ruthenium substituted for aluminum at the coincidence-site-lattice (CSL) interface of Al₃Sc(111) and Ti(0001), 1 solute per 0.87 nm², 1:4 surface unit cell match, twist angle 0°, Ti strain -1.6% and -1.6% by r²SCAN (remark: this method missed its lab check; an idealized interface, with no sites tried inside the Ti; the conductor would break within itself first) → free-surface minus interface segregation energy per solute atom (Rice-Wang, negative = embrittling), with the solute on the Al₃Sc fracture surface 0.20 eV, change in work of separation per unit area, solute on the Al₃Sc fracture surface 0.04 J m-2
dissociation of adsorbed HI into H* and I* on Ir(111) at an I precoverage of 5.8 nm⁻², 1.03 nm² surface supercell by harmonic transition-state theory on optB88-vdW//rev-vdW-DF2 (remark: the same calculation in rev-vdW-DF2 missed its lab check on clean surfaces' barriers; any barrier to entering the layer is left out) → log10(sr) at 300 °C, with sr the reactive sticking coefficient without blocking by the layer 0.0
F at a subsurface interstitial site of the Si-terminated hexagonal-phase MoSi₂(101̄1) surface, weakest-bound F at 9.8 atoms/nm² (7/cell), most stable site at 2.15–4.3 Å depth, others still adsorbed by rev-vdW-DF2 (remark: metastable, as a structure with a displaced host atom lies lower) → maximum displacement d_max of any host atom in response to all F in the supercell 1.34 Å, substrate distortion energy E_dist per cell from all fluorine atoms combined 5.63 eV
tetragonal ordered In₀.₅Al₀.₅P [P4̄m2, #115], Ruᵢ by DD-RSH-CAM (remark: a lower state may be missing; this method missed its lab check on levels) → no-phonon line energy for electron trapping by the defect in charge state +1 1.36 eV, relaxation energy for electron capture in charge state +1 0.30 eV, average phonon energy for electron capture in charge state +1 28 meV, lower bound on the Huang–Rhys factor S for electron capture in charge state +1 10.6, classical barrier height Eb for radiationless electron capture at defect charge +1 0.94 eV, photoluminescence peak energy for radiative recombination of a conduction-band electron with the defect in charge state +1 1.06 eV
gaseous MoO2Cl2(thf), name: dichlorodioxo(tetrahydrofuran)molybdenum by binary-encounter-Bethe (BEB) theory on Hartree-Fock orbitals with an ωB97M-V threshold (remark: not checked against measurements) → electron-impact ionization rate constant (Maxwellian EEDF, Te = 2 eV) 2.1e-16 m³/s, electron-impact ionization rate constant (Maxwellian EEDF, Te = 3 eV) 2.4e-15 m³/s, electron-impact ionization rate constant (Maxwellian EEDF, Te = 5 eV) 2e-14 m³/s, electron-impact ionization rate constant (Maxwellian EEDF, Te = 10 eV) 1.3e-13 m³/s
gas-phase abstraction from Ga(CH₃)₃ by atomic bromine to form Ga(CH₂)(CH₃)₂ and HBr by r2SCAN-D4//ωB97X-D3(BJ) (remark: the same calculation in ωB97M-V missed its lab check on activation energies; the saddle lies below the separated products) → activation enthalpy at 298 K relative to the separated reactants on the doublet surface 14.0 kJ/mol
splitting of surface-bound NbF₅ into adsorbed NbF₄ and one fluorine adatom on the silicon-terminated (101̄2) face of NbSi₂ precovered with 5.2 iodine atoms per square nanometer, 1.53 nm² surface supercell by optB88-vdW//rev-vdW-DF2 (remark: the same calculation in rev-vdW-DF2 missed its lab check on clean surfaces' barriers; the saddle is mainly another motion than the bond's breaking) → forward barrier Ea,fwd, referenced to the adsorbed reactant 0.41 eV
F/NH-terminated a-Si₃N₄ (4.3 F/nm², 4.3 NH/nm²), etch step (*N)2(*NH)SiF + HF(g) + NH3(g) → (*N)2SiF2···*NH2 + NH3(g) (HF adding across the Si-N back bond (to *NH), with NH3 as the proton's relay), Si with F at 1.59 Å and N at 1.69, 1.80 and 1.84 Å in the initial state, 1.16 nm² per cell by r2SCAN+rVV10 (remark: one patch of a glass that a learned potential made; one site of one small amorphous model; the surface is metastable, as it has a lower form) → theoretical pre-reaction bandgap of the thin slab with surface states 4.04 eV
OH-terminated 4H-SiC(0001) (one OH per surface Si atom), band of the Si-O stretch of OH bonded to Si (mixed with the motion of the slab's own bonds; bend of OH bonded to Si; 7 modes per cell) at the reacting site after the step O-H* + MoO2Cl2 → O-MoO2Cl* + HCl, 1.0 nm² supercell by r2SCAN+rVV10 (remark: not checked against measurements; an idealized termination; the product may have lower forms) → IR intensity per cell from the dynamic dipole normal to the surface 70 km/mol
Si₀.₅Ge₀.₅(100) with every Si–Ge dimer saturated by OH (on Si) and H (on Ge), adjacent dimers in a row oppositely oriented, C atom (in C8H25N4Zr; bonded to 3 H and N; one of 8 alike) of reacted Zr(NMe2)4 (turned into C8H25N4Zr (with H from the slab, on O)), 0.82 nm⁻² coverage by HSE06 ΔSCF on r2SCAN+rVV10 geometries (remark: its lab check passed, but had no case like this; one random arrangement of the alloy; other products may be lower) → C 1s core ionization energy (relative to the vacuum level of the surface with no adsorbate, calibrated using one experimental peak) 290.37 eV
WH₂(O)Cl₂···AlH₂Cl product complex formed by gas-phase ligand exchange between WH(O)Cl₃ and AlH₃, spin multiplicity 1 by r2SCAN-D4//ωB97X-D3(BJ) (ωB97X-V for some structures) (remark: not checked against measurements) → H_rel (298 K, separated reactants as zero) -173.4 kJ/mol
individual P atom on the (100) surface of W by PBEsol (remark: not checked against measurements) → adatom adsorption energy, E_ads = E(slab+atom) − E(slab) − E(atom) -7.359 eV
an O vacancy near the interface of amorphous La2O3 on amorphous HfO2, 1.3 Å into the amorphous HfO2 from interface 1, at a site bonded to 3 Hf + 1 La, Fermi level at the VBM of amorphous La2O3, against O2 molecules by r²SCAN (remark: one site in one model; not converged with the cell's size; not checked against measurements) → formation energy (q = -2) 13.72 eV
gaseous ZnMe2(OMe2), name: (dimethyl ether)dimethylzinc by binary-encounter-Bethe (BEB) theory on G0W0 levels//ωB97X-D3(BJ) (remark: not checked against measurements) → electron-impact ionization rate constant (Maxwellian EEDF, Te = 2 eV) 4.4e-16 m³/s, electron-impact ionization rate constant (Maxwellian EEDF, Te = 3 eV) 3.4e-15 m³/s, electron-impact ionization rate constant (Maxwellian EEDF, Te = 5 eV) 2.2e-14 m³/s, electron-impact ionization rate constant (Maxwellian EEDF, Te = 10 eV) 1.2e-13 m³/s
bare (010) β-Ga₂O₃, N atom (in C4H12NSi; bonded to 2 C and Si, and to Ga of the surface) of reacted SiMe2(NMe2)2 (split into C4H12NSi (on Ga and O) and C2H6N (on Ga)), 0.73 nm⁻² coverage by r2SCAN ΔSCF on r2SCAN+rVV10 geometries (remark: its lab check passed, but had no case like this; the surface is metastable, as it has a lower form; other products may be lower) → N 1s core ionization energy (relative to the vacuum level of the surface with no adsorbate, calibrated using one experimental peak) 405.41 eV
Ce(C₄H₅NO₄)(H₂O)₆⁺ (aq), tricapped trigonal prismatic, doublet, ligand bound by 1 amine N and 2 carboxyl O; ligand, in any protonation state: L-aspartate by B3LYP-D4/C-PCM with 12 explicit outer waters → average Ce–O(carboxyl) bond length 2.479 Å, avg. d(Ce–N_amine) 2.674 Å, average Ce–Ow bond distance 2.666 Å, number of H-bonds donated to outer-shell waters 13, count of accepted hydrogen bonds from outer-sphere water 8
aqueous Ge(OH)₃-OGe(OH)₃ + H₃PO₄ reaction (Ge–O cleavage, GeO₂ cluster model), 2 additional explicit water molecules, 1 M etchant, associative pathway, not the lowest path found by LC-ωPBE-D3(BJ)/SMD//B3LYP-D4 (remark: this method missed its lab check) → Gibbs free energy of activation ΔG‡ at 25 °C for the greatest climb from the reactants or any previously reached minimum 38.2 kJ/mol
amorphous In-Ga-Zn oxide (In:Ga:Zn = 3:2:1), O atom (neighbours Ga at 1.88 Å (which has 4 O), Ga at 1.88 Å (4 O), Ga at 2.05 Å (5 O)), defect-free, quenched sample 3, 1 eV broadening, energy scale calibrated to ZnO's measured peak by LAK with a full core hole on r2SCAN geometries (remark: not checked against measurements; a learned potential made the glass) → O K-edge absorption cross section at the 1st of 3 peaks 0.88 Mb, absolute height of the 2nd of 3 peaks in the oxygen K-edge absorption spectrum 0.90 Mb, O K-edge XANES peak cross-section (peak 3 of 3) 0.94 Mb
non-crystalline In-Ga oxide of metal composition In:Ga = 1:2, O atom (bonded to 2 In and 2 Ga; 2.73 Å from the defect) at an O vacancy (charge +2; the missing O was bonded to 2 In and 1 Ga; nearest metals In at 2.2 Å, In at 2.3 Å, Ga at 2.8 Å, Ga at 3.3 Å and Ga at 3.5 Å) by LAK on r2SCAN geometries (remark: such values missed their lab check; a learned potential made the glass; includes a lasting rearrangement of the glass; the sign means little, as η is near 1) → electric quadrupole coupling constant C_Q of the O-17 nucleus 3.87 MHz
SiH₂F₂* dissociation to SiH₂F* + F* on the Ti₅Si₃(0001) surface exposing both Si and Ti by rev-vdW-DF2 (remark: this method missed its lab check; the program warned about an electronic state; the barrier may be too low, as DFT didn't follow the whole path) → forward barrier Ea,fwd, referenced to the adsorbed reactant 0.28 eV, transition-state energy relative to the gas-phase reactant -2.07 eV
Mo(110)-(2×1)-O with O in threefold hollows at half-monolayer coverage, band of the in-plane vibration of H bonded to three Mo (mixed with the up-and-down vibration of H bonded to three Mo; the higher in wavenumber of 2 such; one mode per cell) at the reacting site after the step H2S → SH* + H* (H2S dissociates at a bond to H), 1.1 nm² supercell by r2SCAN+rVV10 (remark: the product may have lower forms) → share of the assigned vibration in the band 59 %
gaseous NbF3(NEtMe), name: (ethylmethylamido)trifluoroniobium by ωB97M-V//ωB97X-D3(BJ) (remark: not checked against measurements) → adiabatic electron affinity EA_ad 0.90 eV
m-hafnium dioxide, C_O–Ta_Hf complex, charge +2, spin 1/2, on the O site with 3 Hf at a mean 2.08 Å, about C1 symmetry, nucleus: O with 1 C at 1.44 Å, 1 Ta at 2.19 Å and 2 Hf at 2.22 to 2.23 Å, 1.44 Å from the atom with the most spin by DD-PBE0 on HSE06 geometries → a_iso(¹⁷O) -9.66 MHz, ¹⁷O anisotropic HFCC A_aniso (A∥ = A_iso + 2A_aniso) -12.0 MHz, ¹⁷O quadrupole coupling constant -6.84 MHz, integrated spin magnetization in the atom's Voronoi volume 0.072 electrons
dissociation of adsorbed HCOOH into adsorbed HCO and adsorbed OH on Ru(0001) bearing 1.9 1,3-cyclohexadiene molecules per nm², 1.59 nm² cell, chd: 1,3-cyclohexadiene by optB88-vdW//rev-vdW-DF2 (remark: the same calculation in rev-vdW-DF2 missed its lab check on clean surfaces' barriers; the clean surface's cell may differ in width) → TS energy shift, covered minus clean surface, gas-referenced -0.02 eV